Simulation summary

a (001) superlattice of anatase TiO2 and GeO2 (5 and 1 cation planes in turn, stress-free) was studied in HSE06 on r2SCAN+rVV10 geometries (remark: not checked against measurements), where its energy relative to 0.833 anatase TiO2 + 0.167 rutile GeO2 equals 60.1 meV per formula unit.